First-principles data

According to WC, the (110) surface of chalcopyrite CuGaTe2 (space group I-42d) (4.2 Å film) has an ionization energy of 4.92 eV.